crystal; symmetry; system; method; computed band gap [eV]; experiment
Mg3CdSeTe3; P3m1, no. 156; -; DSH; 2.77; -
Ru3MoSi4; R3, no. 146; -; HSE06; 0.00; -
ScPS2; Cm, no. 8; -; HSE06; 1.94; -
Zn3Cd2O5; Cm, no. 8; ε_[100] = +2.4%, uniaxial; HSE06; 1.60; Cd0.4Zn0.6O (alloy, wurtzite, P63mc): optical gap = 2.95 eV (direct, electrodeposited polycrystalline film, optical transmission)